Relaxed structures from a DFT study of an adlayer of Cp on Ir(100)

They can include metastable forms and reference structures, such as a clean host or a free molecule. Learned potentials proposed many of the starting structures, and made any amorphous part.

A slab (C5H5Ir80), relaxed in rev-vdW-DF2 with the first 48 atoms held:
90
Lattice="10.9144 0 0 0 10.9144 0 0 0 27.5" pbc="T T F"
Ir 0 0 6
Ir 2.729 0 6
Ir 5.457 0 6
Ir 8.186 0 6
Ir 0 2.729 6
Ir 2.729 2.729 6
Ir 5.457 2.729 6
Ir 8.186 2.729 6
Ir 0 5.457 6
Ir 2.729 5.457 6
Ir 5.457 5.457 6
Ir 8.186 5.457 6
Ir 0 8.186 6
Ir 2.729 8.186 6
Ir 5.457 8.186 6
Ir 8.186 8.186 6
Ir 1.364 1.364 7.929
Ir 4.093 1.364 7.929
Ir 6.822 1.364 7.929
Ir 9.55 1.364 7.929
Ir 1.364 4.093 7.929
Ir 4.093 4.093 7.929
Ir 6.822 4.093 7.929
Ir 9.55 4.093 7.929
Ir 1.364 6.822 7.929
Ir 4.093 6.822 7.929
Ir 6.822 6.822 7.929
Ir 9.55 6.822 7.929
Ir 1.364 9.55 7.929
Ir 4.093 9.55 7.929
Ir 6.822 9.55 7.929
Ir 9.55 9.55 7.929
Ir 0 0 9.859
Ir 2.729 0 9.859
Ir 5.457 0 9.859
Ir 8.186 0 9.859
Ir 0 2.729 9.859
Ir 2.729 2.729 9.859
Ir 5.457 2.729 9.859
Ir 8.186 2.729 9.859
Ir 0 5.457 9.859
Ir 2.729 5.457 9.859
Ir 5.457 5.457 9.859
Ir 8.186 5.457 9.859
Ir 0 8.186 9.859
Ir 2.729 8.186 9.859
Ir 5.457 8.186 9.859
Ir 8.186 8.186 9.859
Ir 1.349 1.349 11.836
Ir 4.089 1.368 11.813
Ir 6.818 1.368 11.821
Ir 9.546 1.36 11.838
Ir 1.368 4.089 11.813
Ir 4.091 4.091 11.815
Ir 6.815 4.096 11.81
Ir 9.548 4.092 11.81
Ir 1.368 6.819 11.821
Ir 4.096 6.815 11.81
Ir 6.821 6.821 11.825
Ir 9.55 6.823 11.825
Ir 1.359 9.546 11.838
Ir 4.092 9.548 11.81
Ir 6.823 9.55 11.825
Ir 9.556 9.557 11.818
Ir 2.755 -0.001 13.638
Ir 5.441 0.001 13.635
Ir 2.729 2.729 13.641
Ir 5.455 2.729 13.639
Ir 0 2.756 13.638
Ir 8.177 2.751 13.639
Ir 0.001 5.441 13.635
Ir 8.183 5.444 13.64
Ir 2.729 5.455 13.639
Ir 5.456 5.456 13.638
Ir 2.752 8.177 13.639
Ir 5.444 8.183 13.64
Ir 8.197 8.197 13.68
Ir 10.909 8.167 13.677
Ir 8.167 10.909 13.677
Ir 0.03 0.03 13.753
C 10.296 8.588 15.688
C 8.809 8.808 15.655
C 8.586 10.295 15.689
C 9.914 0.016 15.795
C 0.014 9.919 15.793
H 10.05 1.019 16.198
H 1.016 10.057 16.199
H 10.688 7.763 16.293
H 8.193 8.19 16.32
H 7.759 10.686 16.292

A slab (C5H5Ir80), relaxed in rev-vdW-DF2 with the first 48 atoms held:
90
Lattice="10.9144 0 0 0 10.9144 0 0 0 27.5" pbc="T T F"
Ir 0 0 6
Ir 2.729 0 6
Ir 5.457 0 6
Ir 8.186 0 6
Ir 0 2.729 6
Ir 2.729 2.729 6
Ir 5.457 2.729 6
Ir 8.186 2.729 6
Ir 0 5.457 6
Ir 2.729 5.457 6
Ir 5.457 5.457 6
Ir 8.186 5.457 6
Ir 0 8.186 6
Ir 2.729 8.186 6
Ir 5.457 8.186 6
Ir 8.186 8.186 6
Ir 1.364 1.364 7.929
Ir 4.093 1.364 7.929
Ir 6.822 1.364 7.929
Ir 9.55 1.364 7.929
Ir 1.364 4.093 7.929
Ir 4.093 4.093 7.929
Ir 6.822 4.093 7.929
Ir 9.55 4.093 7.929
Ir 1.364 6.822 7.929
Ir 4.093 6.822 7.929
Ir 6.822 6.822 7.929
Ir 9.55 6.822 7.929
Ir 1.364 9.55 7.929
Ir 4.093 9.55 7.929
Ir 6.822 9.55 7.929
Ir 9.55 9.55 7.929
Ir 0 0 9.859
Ir 2.729 0 9.859
Ir 5.457 0 9.859
Ir 8.186 0 9.859
Ir 0 2.729 9.859
Ir 2.729 2.729 9.859
Ir 5.457 2.729 9.859
Ir 8.186 2.729 9.859
Ir 0 5.457 9.859
Ir 2.729 5.457 9.859
Ir 5.457 5.457 9.859
Ir 8.186 5.457 9.859
Ir 0 8.186 9.859
Ir 2.729 8.186 9.859
Ir 5.457 8.186 9.859
Ir 8.186 8.186 9.859
Ir 1.361 1.361 11.813
Ir 4.09 1.361 11.822
Ir 6.817 1.369 11.838
Ir 9.535 1.38 11.837
Ir 1.363 4.095 11.81
Ir 4.095 4.092 11.825
Ir 6.828 4.086 11.818
Ir 9.545 4.097 11.837
Ir 1.368 6.828 11.81
Ir 4.093 6.822 11.825
Ir 6.822 6.82 11.825
Ir 9.554 6.824 11.822
Ir 4.087 9.547 11.81
Ir 1.363 9.552 11.815
Ir 6.82 9.551 11.81
Ir 9.554 9.554 11.813
Ir 0 0 13.64
Ir 2.727 -0.001 13.639
Ir 0.027 2.729 13.637
Ir 2.712 2.728 13.635
Ir 0.023 5.466 13.639
Ir 2.715 5.46 13.64
Ir 0.001 8.188 13.639
Ir 2.727 8.187 13.638
Ir 5.455 8.199 13.64
Ir 8.187 8.202 13.635
Ir 5.448 10.891 13.639
Ir 8.185 10.887 13.638
Ir 5.437 2.734 13.679
Ir 5.468 5.447 13.681
Ir 8.181 5.475 13.678
Ir 8.217 2.699 13.755
C 5.848 3.354 15.693
C 6.082 4.839 15.657
C 7.571 5.048 15.691
C 7.17 2.709 15.797
C 8.193 3.712 15.796
H 7.3 1.703 16.195
H 9.193 3.566 16.205
H 5.017 2.969 16.294
H 5.471 5.462 16.323
H 7.969 5.869 16.297

A slab (C10H10Ir80), relaxed in rev-vdW-DF2 with the first 48 atoms held:
100
Lattice="10.9144 0 0 0 10.9144 0 0 0 27.5" pbc="T T F"
Ir 0 0 6
Ir 2.729 0 6
Ir 5.457 0 6
Ir 8.186 0 6
Ir 0 2.729 6
Ir 2.729 2.729 6
Ir 5.457 2.729 6
Ir 8.186 2.729 6
Ir 0 5.457 6
Ir 2.729 5.457 6
Ir 5.457 5.457 6
Ir 8.186 5.457 6
Ir 0 8.186 6
Ir 2.729 8.186 6
Ir 5.457 8.186 6
Ir 8.186 8.186 6
Ir 1.364 1.364 7.929
Ir 4.093 1.364 7.929
Ir 6.822 1.364 7.929
Ir 9.55 1.364 7.929
Ir 1.364 4.093 7.929
Ir 4.093 4.093 7.929
Ir 6.822 4.093 7.929
Ir 9.55 4.093 7.929
Ir 1.364 6.822 7.929
Ir 4.093 6.822 7.929
Ir 6.822 6.822 7.929
Ir 9.55 6.822 7.929
Ir 1.364 9.55 7.929
Ir 4.093 9.55 7.929
Ir 6.822 9.55 7.929
Ir 9.55 9.55 7.929
Ir 0 0 9.859
Ir 2.729 0 9.859
Ir 5.457 0 9.859
Ir 8.186 0 9.859
Ir 0 2.729 9.859
Ir 2.729 2.729 9.859
Ir 5.457 2.729 9.859
Ir 8.186 2.729 9.859
Ir 0 5.457 9.859
Ir 2.729 5.457 9.859
Ir 5.457 5.457 9.859
Ir 8.186 5.457 9.859
Ir 0 8.186 9.859
Ir 2.729 8.186 9.859
Ir 5.457 8.186 9.859
Ir 8.186 8.186 9.859
Ir 1.34 1.345 11.825
Ir 4.088 1.371 11.803
Ir 6.824 1.372 11.812
Ir 9.544 1.361 11.834
Ir 1.367 4.085 11.812
Ir 4.087 4.097 11.833
Ir 6.797 4.112 11.825
Ir 9.545 4.086 11.802
Ir 1.37 6.819 11.826
Ir 4.103 6.808 11.808
Ir 6.817 6.827 11.839
Ir 9.55 6.824 11.815
Ir 1.36 9.545 11.839
Ir 4.093 9.547 11.815
Ir 6.827 9.553 11.826
Ir 9.56 9.563 11.808
Ir 2.755 0.015 13.635
Ir 5.442 0.018 13.628
Ir 2.72 2.705 13.638
Ir 5.455 2.701 13.635
Ir 8.177 2.752 13.638
Ir 10.912 2.756 13.636
Ir 8.212 5.443 13.635
Ir 10.899 5.439 13.628
Ir 2.709 5.46 13.677
Ir 2.761 8.169 13.677
Ir 5.439 8.202 13.671
Ir 8.218 8.202 13.677
Ir 10.896 8.171 13.671
Ir 8.165 10.912 13.678
Ir 0.034 0.03 13.759
Ir 5.491 5.427 13.76
C 3.125 6.07 15.688
C 3.365 7.557 15.652
C 4.858 7.761 15.684
C 10.316 8.615 15.684
C 8.822 8.812 15.653
C 8.576 10.298 15.688
C 9.893 0.038 15.796
C 4.447 5.422 15.796
C 5.474 6.42 15.792
C 0.012 9.96 15.791
H 10.012 1.048 16.186
H 4.571 4.414 16.19
H 6.471 6.266 16.205
H 1.007 10.12 16.208
H 2.297 5.687 16.295
H 10.714 7.803 16.304
H 2.767 8.174 16.338
H 8.228 8.191 16.338
H 5.252 8.577 16.303
H 7.744 10.677 16.293

A slab (C10H10Ir80), relaxed in rev-vdW-DF2 with the first 48 atoms held:
100
Lattice="10.9144 0 0 0 10.9144 0 0 0 27.5" pbc="T T F"
Ir 0 0 6
Ir 2.729 0 6
Ir 5.457 0 6
Ir 8.186 0 6
Ir 0 2.729 6
Ir 2.729 2.729 6
Ir 5.457 2.729 6
Ir 8.186 2.729 6
Ir 0 5.457 6
Ir 2.729 5.457 6
Ir 5.457 5.457 6
Ir 8.186 5.457 6
Ir 0 8.186 6
Ir 2.729 8.186 6
Ir 5.457 8.186 6
Ir 8.186 8.186 6
Ir 1.364 1.364 7.929
Ir 4.093 1.364 7.929
Ir 6.822 1.364 7.929
Ir 9.55 1.364 7.929
Ir 1.364 4.093 7.929
Ir 4.093 4.093 7.929
Ir 6.822 4.093 7.929
Ir 9.55 4.093 7.929
Ir 1.364 6.822 7.929
Ir 4.093 6.822 7.929
Ir 6.822 6.822 7.929
Ir 9.55 6.822 7.929
Ir 1.364 9.55 7.929
Ir 4.093 9.55 7.929
Ir 6.822 9.55 7.929
Ir 9.55 9.55 7.929
Ir 0 0 9.859
Ir 2.729 0 9.859
Ir 5.457 0 9.859
Ir 8.186 0 9.859
Ir 0 2.729 9.859
Ir 2.729 2.729 9.859
Ir 5.457 2.729 9.859
Ir 8.186 2.729 9.859
Ir 0 5.457 9.859
Ir 2.729 5.457 9.859
Ir 5.457 5.457 9.859
Ir 8.186 5.457 9.859
Ir 0 8.186 9.859
Ir 2.729 8.186 9.859
Ir 5.457 8.186 9.859
Ir 8.186 8.186 9.859
Ir 1.364 1.358 11.809
Ir 4.093 1.363 11.829
Ir 6.821 1.366 11.829
Ir 9.55 1.371 11.809
Ir 1.357 4.095 11.803
Ir 4.095 4.094 11.815
Ir 6.835 4.096 11.808
Ir 9.546 4.09 11.835
Ir 1.375 6.843 11.827
Ir 4.095 6.831 11.835
Ir 6.82 6.812 11.835
Ir 9.539 6.801 11.827
Ir 4.08 9.547 11.808
Ir 6.819 9.549 11.815
Ir 9.557 9.548 11.803
Ir 1.368 9.553 11.834
Ir 10.891 0.007 13.636
Ir 0.024 2.721 13.636
Ir 2.712 2.744 13.632
Ir 2.713 5.431 13.63
Ir 0.029 5.457 13.637
Ir 8.201 8.212 13.63
Ir 10.886 8.186 13.637
Ir 8.202 10.899 13.632
Ir 2.731 0.022 13.678
Ir 8.183 2.706 13.679
Ir 5.469 2.754 13.677
Ir 5.447 5.432 13.671
Ir 5.468 8.211 13.671
Ir 5.445 10.889 13.678
Ir 8.214 5.492 13.757
Ir 2.7 8.152 13.757
C 7.561 3.098 15.691
C 6.08 3.361 15.653
C 5.901 4.858 15.682
C 5.015 8.785 15.682
C 4.833 10.281 15.653
C 3.351 10.542 15.691
C 8.232 4.405 15.797
C 7.255 5.452 15.79
C 3.662 8.188 15.791
C 2.683 9.233 15.797
H 9.247 4.512 16.177
H 7.427 6.44 16.219
H 3.492 7.199 16.217
H 1.668 9.124 16.179
H 2.979 0.466 16.29
H 7.932 2.258 16.289
H 5.447 2.774 16.331
H 5.097 5.26 16.311
H 5.819 8.384 16.312
H 5.465 10.87 16.331

A slab (C10H10Ir80), relaxed in rev-vdW-DF2 with the first 48 atoms held:
100
Lattice="10.9144 0 0 0 10.9144 0 0 0 27.5" pbc="T T F"
Ir 0 0 6
Ir 2.729 0 6
Ir 5.457 0 6
Ir 8.186 0 6
Ir 0 2.729 6
Ir 2.729 2.729 6
Ir 5.457 2.729 6
Ir 8.186 2.729 6
Ir 0 5.457 6
Ir 2.729 5.457 6
Ir 5.457 5.457 6
Ir 8.186 5.457 6
Ir 0 8.186 6
Ir 2.729 8.186 6
Ir 5.457 8.186 6
Ir 8.186 8.186 6
Ir 1.364 1.364 7.929
Ir 4.093 1.364 7.929
Ir 6.822 1.364 7.929
Ir 9.55 1.364 7.929
Ir 1.364 4.093 7.929
Ir 4.093 4.093 7.929
Ir 6.822 4.093 7.929
Ir 9.55 4.093 7.929
Ir 1.364 6.822 7.929
Ir 4.093 6.822 7.929
Ir 6.822 6.822 7.929
Ir 9.55 6.822 7.929
Ir 1.364 9.55 7.929
Ir 4.093 9.55 7.929
Ir 6.822 9.55 7.929
Ir 9.55 9.55 7.929
Ir 0 0 9.859
Ir 2.729 0 9.859
Ir 5.457 0 9.859
Ir 8.186 0 9.859
Ir 0 2.729 9.859
Ir 2.729 2.729 9.859
Ir 5.457 2.729 9.859
Ir 8.186 2.729 9.859
Ir 0 5.457 9.859
Ir 2.729 5.457 9.859
Ir 5.457 5.457 9.859
Ir 8.186 5.457 9.859
Ir 0 8.186 9.859
Ir 2.729 8.186 9.859
Ir 5.457 8.186 9.859
Ir 8.186 8.186 9.859
Ir 1.344 1.343 11.83
Ir 4.086 1.366 11.813
Ir 6.814 1.374 11.838
Ir 9.53 1.374 11.85
Ir 1.368 4.09 11.802
Ir 4.092 4.09 11.819
Ir 6.82 4.09 11.809
Ir 9.543 4.095 11.828
Ir 1.373 6.827 11.808
Ir 4.096 6.814 11.811
Ir 6.824 6.82 11.827
Ir 9.554 6.824 11.824
Ir 1.358 9.548 11.834
Ir 4.084 9.546 11.801
Ir 6.821 9.553 11.818
Ir 9.56 9.56 11.812
Ir 2.711 2.728 13.635
Ir 0.024 2.755 13.634
Ir 0.027 5.449 13.631
Ir 2.714 5.458 13.636
Ir 2.751 8.178 13.636
Ir 5.44 8.197 13.636
Ir 2.755 10.913 13.637
Ir 5.433 10.894 13.634
Ir 5.433 2.737 13.679
Ir 5.463 5.451 13.676
Ir 8.177 5.466 13.672
Ir 0 8.164 13.674
Ir 8.199 8.209 13.671
Ir 8.166 10.886 13.674
Ir 0.027 0.033 13.764
Ir 8.209 2.723 13.758
C 8.826 8.79 15.646
C 5.847 3.375 15.685
C 6.066 4.862 15.654
C 7.555 5.087 15.685
C 10.313 8.557 15.688
C 8.616 10.281 15.679
C 7.18 2.745 15.787
C 8.192 3.759 15.792
C 0.042 9.881 15.798
C 9.955 10.905 15.794
H 10.104 0.983 16.22
H 7.31 1.749 16.206
H 9.196 3.63 16.198
H 1.05 10.009 16.19
H 5.027 2.982 16.296
H 5.45 5.475 16.325
H 7.946 5.907 16.297
H 10.701 7.729 16.291
H 8.206 8.194 16.329
H 7.8 10.649 16.313

A slab (C10H10Ir80), relaxed in rev-vdW-DF2 with the first 48 atoms held:
100
Lattice="10.9144 0 0 0 10.9144 0 0 0 27.5" pbc="T T F"
Ir 0 0 6
Ir 2.729 0 6
Ir 5.457 0 6
Ir 8.186 0 6
Ir 0 2.729 6
Ir 2.729 2.729 6
Ir 5.457 2.729 6
Ir 8.186 2.729 6
Ir 0 5.457 6
Ir 2.729 5.457 6
Ir 5.457 5.457 6
Ir 8.186 5.457 6
Ir 0 8.186 6
Ir 2.729 8.186 6
Ir 5.457 8.186 6
Ir 8.186 8.186 6
Ir 1.364 1.364 7.929
Ir 4.093 1.364 7.929
Ir 6.822 1.364 7.929
Ir 9.55 1.364 7.929
Ir 1.364 4.093 7.929
Ir 4.093 4.093 7.929
Ir 6.822 4.093 7.929
Ir 9.55 4.093 7.929
Ir 1.364 6.822 7.929
Ir 4.093 6.822 7.929
Ir 6.822 6.822 7.929
Ir 9.55 6.822 7.929
Ir 1.364 9.55 7.929
Ir 4.093 9.55 7.929
Ir 6.822 9.55 7.929
Ir 9.55 9.55 7.929
Ir 0 0 9.859
Ir 2.729 0 9.859
Ir 5.457 0 9.859
Ir 8.186 0 9.859
Ir 0 2.729 9.859
Ir 2.729 2.729 9.859
Ir 5.457 2.729 9.859
Ir 8.186 2.729 9.859
Ir 0 5.457 9.859
Ir 2.729 5.457 9.859
Ir 5.457 5.457 9.859
Ir 8.186 5.457 9.859
Ir 0 8.186 9.859
Ir 2.729 8.186 9.859
Ir 5.457 8.186 9.859
Ir 8.186 8.186 9.859
Ir 6.841 1.34 11.825
Ir 1.367 1.37 11.826
Ir 4.101 1.367 11.812
Ir 9.556 1.36 11.839
Ir 1.378 4.103 11.808
Ir 4.089 4.087 11.834
Ir 6.814 4.088 11.802
Ir 9.553 4.093 11.815
Ir 1.359 6.817 11.839
Ir 4.074 6.797 11.825
Ir 6.813 6.824 11.812
Ir 9.548 6.827 11.826
Ir 1.362 9.55 11.815
Ir 4.1 9.545 11.803
Ir 6.825 9.544 11.833
Ir 9.537 9.56 11.808
Ir 5.481 2.72 13.638
Ir 8.171 2.755 13.635
Ir 8.168 5.442 13.628
Ir 5.485 5.455 13.636
Ir 2.743 8.212 13.635
Ir 5.434 8.177 13.638
Ir 2.747 10.899 13.628
Ir 5.43 10.912 13.635
Ir 2.726 2.708 13.678
Ir 0.016 2.762 13.677
Ir 10.899 5.439 13.671
Ir 8.188 8.167 13.677
Ir 10.898 8.218 13.677
Ir 0.017 10.896 13.671
Ir 8.155 0.034 13.76
Ir 2.759 5.491 13.759
C 2.11 3.116 15.688
C 0.625 3.366 15.653
C 0.432 4.861 15.684
C 8.794 8.589 15.687
C 10.283 8.819 15.652
C 10.496 10.311 15.685
C 9.159 0.021 15.793
C 2.768 4.432 15.796
C 1.778 5.468 15.792
C 8.154 9.915 15.796
H 9.011 1.021 16.201
H 3.779 4.548 16.185
H 1.94 6.462 16.209
H 7.148 10.046 16.194
H 2.488 2.284 16.293
H 0.003 2.774 16.338
H 10.535 5.26 16.304
H 8.407 7.764 16.296
H 10.896 8.218 16.338
H 0.401 10.7 16.301

A slab (C15H15Ir80), relaxed in rev-vdW-DF2 with the first 48 atoms held:
110
Lattice="10.9144 0 0 0 10.9144 0 0 0 27.5" pbc="T T F"
Ir 0 0 6
Ir 2.729 0 6
Ir 5.457 0 6
Ir 8.186 0 6
Ir 0 2.729 6
Ir 2.729 2.729 6
Ir 5.457 2.729 6
Ir 8.186 2.729 6
Ir 0 5.457 6
Ir 2.729 5.457 6
Ir 5.457 5.457 6
Ir 8.186 5.457 6
Ir 0 8.186 6
Ir 2.729 8.186 6
Ir 5.457 8.186 6
Ir 8.186 8.186 6
Ir 1.364 1.364 7.929
Ir 4.093 1.364 7.929
Ir 6.822 1.364 7.929
Ir 9.55 1.364 7.929
Ir 1.364 4.093 7.929
Ir 4.093 4.093 7.929
Ir 6.822 4.093 7.929
Ir 9.55 4.093 7.929
Ir 1.364 6.822 7.929
Ir 4.093 6.822 7.929
Ir 6.822 6.822 7.929
Ir 9.55 6.822 7.929
Ir 1.364 9.55 7.929
Ir 4.093 9.55 7.929
Ir 6.822 9.55 7.929
Ir 9.55 9.55 7.929
Ir 0 0 9.859
Ir 2.729 0 9.859
Ir 5.457 0 9.859
Ir 8.186 0 9.859
Ir 0 2.729 9.859
Ir 2.729 2.729 9.859
Ir 5.457 2.729 9.859
Ir 8.186 2.729 9.859
Ir 0 5.457 9.859
Ir 2.729 5.457 9.859
Ir 5.457 5.457 9.859
Ir 8.186 5.457 9.859
Ir 0 8.186 9.859
Ir 2.729 8.186 9.859
Ir 5.457 8.186 9.859
Ir 8.186 8.186 9.859
Ir 1.345 1.345 11.838
Ir 4.093 1.368 11.818
Ir 6.818 1.367 11.833
Ir 9.534 1.369 11.85
Ir 1.376 4.097 11.804
Ir 4.092 4.087 11.833
Ir 6.818 4.087 11.801
Ir 9.548 4.092 11.824
Ir 1.368 6.823 11.826
Ir 4.082 6.798 11.824
Ir 6.819 6.824 11.82
Ir 9.553 6.827 11.82
Ir 1.357 9.548 11.823
Ir 4.088 9.544 11.791
Ir 6.82 9.553 11.809
Ir 9.553 9.564 11.798
Ir 2.753 8.211 13.631
Ir 5.441 8.198 13.633
Ir 2.755 10.898 13.633
Ir 5.435 10.886 13.63
Ir 2.709 2.716 13.669
Ir 5.446 2.726 13.686
Ir 8.213 2.725 13.745
Ir 0.033 2.761 13.677
Ir 10.91 5.447 13.658
Ir 5.492 5.457 13.673
Ir 8.166 5.455 13.655
Ir 8.195 8.205 13.663
Ir 10.906 8.187 13.663
Ir 8.162 10.879 13.673
Ir 0.027 0.012 13.765
Ir 2.755 5.497 13.756
C 0.653 3.383 15.64
C 6.106 4.877 15.648
C 8.813 8.768 15.64
C 2.155 3.235 15.67
C 5.767 3.411 15.695
C 0.354 4.861 15.677
C 7.611 4.979 15.664
C 10.306 8.555 15.676
C 8.585 10.256 15.677
C 7.028 2.676 15.778
C 8.135 3.589 15.764
C 2.713 4.607 15.781
C 1.644 5.558 15.782
C 0.019 9.889 15.793
C 9.915 10.896 15.787
H 7.078 1.653 16.145
H 10.041 0.976 16.211
H 1.74 6.578 16.151
H 1.021 10.028 16.201
H 2.568 2.45 16.317
H 4.921 3.06 16.292
H 9.078 3.368 16.261
H 3.668 4.814 16.256
H 10.43 5.219 16.286
H 5.576 5.553 16.333
H 8.054 5.747 16.312
H 10.692 7.741 16.302
H 8.205 8.161 16.325
H 7.767 10.616 16.313
H 0.111 2.753 16.361

A slab (C15H15Ir80), relaxed in rev-vdW-DF2 with the first 48 atoms held:
110
Lattice="10.9144 0 0 0 10.9144 0 0 0 27.5" pbc="T T F"
Ir 0 0 6
Ir 2.729 0 6
Ir 5.457 0 6
Ir 8.186 0 6
Ir 0 2.729 6
Ir 2.729 2.729 6
Ir 5.457 2.729 6
Ir 8.186 2.729 6
Ir 0 5.457 6
Ir 2.729 5.457 6
Ir 5.457 5.457 6
Ir 8.186 5.457 6
Ir 0 8.186 6
Ir 2.729 8.186 6
Ir 5.457 8.186 6
Ir 8.186 8.186 6
Ir 1.364 1.364 7.929
Ir 4.093 1.364 7.929
Ir 6.822 1.364 7.929
Ir 9.55 1.364 7.929
Ir 1.364 4.093 7.929
Ir 4.093 4.093 7.929
Ir 6.822 4.093 7.929
Ir 9.55 4.093 7.929
Ir 1.364 6.822 7.929
Ir 4.093 6.822 7.929
Ir 6.822 6.822 7.929
Ir 9.55 6.822 7.929
Ir 1.364 9.55 7.929
Ir 4.093 9.55 7.929
Ir 6.822 9.55 7.929
Ir 9.55 9.55 7.929
Ir 0 0 9.859
Ir 2.729 0 9.859
Ir 5.457 0 9.859
Ir 8.186 0 9.859
Ir 0 2.729 9.859
Ir 2.729 2.729 9.859
Ir 5.457 2.729 9.859
Ir 8.186 2.729 9.859
Ir 0 5.457 9.859
Ir 2.729 5.457 9.859
Ir 5.457 5.457 9.859
Ir 8.186 5.457 9.859
Ir 0 8.186 9.859
Ir 2.729 8.186 9.859
Ir 5.457 8.186 9.859
Ir 8.186 8.186 9.859
Ir 6.801 1.346 11.83
Ir 1.36 1.373 11.833
Ir 4.075 1.381 11.844
Ir 9.543 1.364 11.82
Ir 1.369 4.09 11.797
Ir 4.086 4.096 11.823
Ir 6.817 4.09 11.791
Ir 9.55 4.093 11.81
Ir 1.357 6.825 11.833
Ir 4.097 6.819 11.819
Ir 6.835 6.833 11.815
Ir 9.551 6.821 11.837
Ir 6.82 9.549 11.835
Ir 9.542 9.539 11.802
Ir 1.361 9.552 11.822
Ir 4.103 9.562 11.805
Ir 8.167 2.742 13.631
Ir 5.483 2.761 13.632
Ir 5.483 5.45 13.632
Ir 8.167 5.427 13.633
Ir 8.215 0.002 13.674
Ir 10.894 2.748 13.665
Ir 0.009 5.42 13.674
Ir 2.722 5.466 13.669
Ir 0.029 8.184 13.716
Ir 2.761 8.203 13.663
Ir 5.438 8.175 13.668
Ir 8.169 8.173 13.702
Ir 2.711 10.894 13.673
Ir 10.889 10.901 13.661
Ir 5.476 0.035 13.754
Ir 2.752 2.725 13.76
C 0.62 4.833 15.647
C 3.369 8.776 15.64
C 0.429 3.337 15.674
C 2.107 5.087 15.681
C 4.875 8.681 15.668
C 8.416 8.9 15.716
C 10.791 8.956 15.74
C 3.021 10.239 15.685
C 8.819 10.345 15.655
C 10.329 10.376 15.66
C 4.281 0.069 15.783
C 1.779 2.735 15.78
C 2.768 3.773 15.792
C 9.627 8.102 15.77
C 5.388 10.074 15.775
H 4.343 1.093 16.147
H 9.633 7.068 16.105
H 1.931 1.75 16.219
H 3.779 3.666 16.187
H 8.32 0.136 16.334
H 10.801 0.194 16.329
H 10.539 2.938 16.303
H 2.481 5.913 16.296
H 5.313 7.912 16.319
H 2.834 8.113 16.335
H 7.542 8.578 16.284
H 0.79 8.683 16.269
H 6.326 10.318 16.27
H 2.164 10.558 16.287
H 0.007 5.41 16.354

A slab (C15H15Ir80), relaxed in rev-vdW-DF2 with the first 48 atoms held:
110
Lattice="10.9144 0 0 0 10.9144 0 0 0 27.5" pbc="T T F"
Ir 0 0 6
Ir 2.729 0 6
Ir 5.457 0 6
Ir 8.186 0 6
Ir 0 2.729 6
Ir 2.729 2.729 6
Ir 5.457 2.729 6
Ir 8.186 2.729 6
Ir 0 5.457 6
Ir 2.729 5.457 6
Ir 5.457 5.457 6
Ir 8.186 5.457 6
Ir 0 8.186 6
Ir 2.729 8.186 6
Ir 5.457 8.186 6
Ir 8.186 8.186 6
Ir 1.364 1.364 7.929
Ir 4.093 1.364 7.929
Ir 6.822 1.364 7.929
Ir 9.55 1.364 7.929
Ir 1.364 4.093 7.929
Ir 4.093 4.093 7.929
Ir 6.822 4.093 7.929
Ir 9.55 4.093 7.929
Ir 1.364 6.822 7.929
Ir 4.093 6.822 7.929
Ir 6.822 6.822 7.929
Ir 9.55 6.822 7.929
Ir 1.364 9.55 7.929
Ir 4.093 9.55 7.929
Ir 6.822 9.55 7.929
Ir 9.55 9.55 7.929
Ir 0 0 9.859
Ir 2.729 0 9.859
Ir 5.457 0 9.859
Ir 8.186 0 9.859
Ir 0 2.729 9.859
Ir 2.729 2.729 9.859
Ir 5.457 2.729 9.859
Ir 8.186 2.729 9.859
Ir 0 5.457 9.859
Ir 2.729 5.457 9.859
Ir 5.457 5.457 9.859
Ir 8.186 5.457 9.859
Ir 0 8.186 9.859
Ir 2.729 8.186 9.859
Ir 5.457 8.186 9.859
Ir 8.186 8.186 9.859
Ir 9.534 1.349 11.848
Ir 1.355 1.358 11.806
Ir 4.091 1.368 11.826
Ir 6.819 1.371 11.828
Ir 1.363 4.091 11.791
Ir 4.096 4.095 11.818
Ir 6.812 4.1 11.805
Ir 9.543 4.083 11.806
Ir 1.366 6.824 11.818
Ir 6.824 6.815 11.827
Ir 9.554 6.819 11.826
Ir 1.371 9.541 11.805
Ir 9.557 9.547 11.828
Ir 4.087 9.552 11.827
Ir 6.83 9.558 11.801
Ir 4.092 6.82 11.853
Ir 0.014 2.743 13.636
Ir 2.7 2.739 13.629
Ir 0.01 5.429 13.629
Ir 2.695 5.424 13.631
Ir 2.711 0.013 13.661
Ir 5.453 2.73 13.671
Ir 8.176 2.768 13.677
Ir 8.199 5.44 13.661
Ir 0.002 8.181 13.671
Ir 5.492 8.221 13.67
Ir 8.172 8.187 13.659
Ir 0.04 10.905 13.677
Ir 5.458 10.901 13.659
Ir 8.213 0.028 13.767
Ir 5.419 5.486 13.758
Ir 2.757 8.148 13.758
C 7.554 3.386 15.644
C 6.101 8.829 15.634
C 0.657 10.283 15.644
C 6.071 3.1 15.683
C 7.711 4.884 15.67
C 7.593 8.604 15.67
C 0.37 8.8 15.683
C 5.875 10.321 15.67
C 2.155 10.439 15.67
C 7.208 0.031 15.783
C 5.384 4.394 15.787
C 6.346 5.454 15.779
C 1.665 8.113 15.787
C 2.725 9.074 15.779
C 8.216 9.937 15.783
H 7.359 1.009 16.227
H 4.367 4.485 16.166
H 6.161 6.417 16.246
H 1.755 7.095 16.166
H 3.688 8.888 16.245
H 9.195 10.088 16.227
H 0.104 0.017 16.338
H 2.567 0.318 16.307
H 5.695 2.273 16.296
H 8.203 2.832 16.338
H 8.505 5.295 16.306
H 7.983 7.796 16.3
H 5.508 8.236 16.346
H 10.459 8.424 16.296
H 5.067 10.711 16.3
